DFT results

According to PET-OMat-S (machine-learned potential), TiTaAl<sub>2</sub>C<sub>4</sub> (space group C2/m) has an E<sub>form</sub> of -0.1 eV per atom.